Computed values

With HSE06, we obtain for Na2HgSiS4 [I-4, No. 82] a calculated minimum direct band gap of 3.52 eV.
Calculations on hexagonal antiperovskite Ba3BiN (temperature: 300) with r2SCAN yield a c-axis lattice thermal conductivity at 300 K from the Boltzmann transport equation with r2SCAN of 2.31 W m⁻¹ K⁻¹.
With HSE06, we obtain for La3Sc5O12 [Ia-3d] a formation energy of -3.62 eV/atom.
Calculations on Zn3As2 [Pnn2] with r2SCANh yield a calculated bandgap of 0.30 eV. Measurements on Zn3As2 (phase not stated) find a band gap of 0.9 eV.
With r2SCAN, we obtain for the (10-17) surface plane of Zr2BS [R-3m, No. 166] a work function of 3.86 eV.
Calculations on BaAg2GeS4 [I222, No. 23] with r2SCAN yield a DOS effective mass of electrons m_de of 0.31 m₀, a hole density-of-states effective mass of 0.50 m₀, a minimum interband spacing to the next-higher band over near-edge electron states of 1.49 eV, a m*_e along the lightest axis of 0.23 m₀, an effective electron mass m_n* in the direction of largest mass of 0.45 m₀ and an abs(E_c↑ − E_c↓) of 0.00 eV.
Calculations on PtSi2S6 [P-31m, No. 162] with r2SCAN+rVV10 yield a calculated bandgap of 1.82 eV.
Calculations on CdBe5Se6 [Cm, No. 8] (carriers: holes) with a model fitted to full electron-phonon transport (PBEsol, on bands fitted to HSE06's, with spin-orbit coupling) yield a maximum p-type power factor (direction-averaged, from a model fitted to full matrix elements) of 9.5 μW/(cm K²).
With HSE06, we obtain for chalcopyrite TlAgS2 a calculated minimum direct band gap of 0.39 eV.
With PBEsol, we obtain for Ga2OF4 [Cc, No. 9] a B_0 of 95 GPa.
Calculations on YAcSb2Te2 [P4mm, No. 99] with r2SCAN+rVV10 yield a mean atomic volume of 30.8 Å^3/atom.
Calculations on Ti6Al2O [P-3m1, No. 164] with r2SCAN yield a volumetric mass density of 4.39 g cm⁻³, an E_compound − E_competing phases of -21 meV per atom, a cohesive energy per atom of 5.15 eV/atom and a DOS at E_F of 0.68 per eV per atom.
With r2SCAN+rVV10, we obtain for AgAuGaAlTe4 [I-4, No. 82] a B_0 of 54 GPa.
Calculations on the (100) surface of NaGeTe2 [P2/m] with r2SCAN yield a work function of 3.69 eV.
With r2SCAN, we obtain for TbBO3 [R-3c, No. 167] a B_0 of 151 GPa.
Calculations on Zr2BeBN [R3m, No. 160] with PBEsol yield a net magnetic moment μ of 0.00 μB/atom.